compound & symmetry & case & theory & work function φ [eV] \\
\hline
TaGaSi & Fdd2 & (100) surface & r²SCAN & 3.90 \\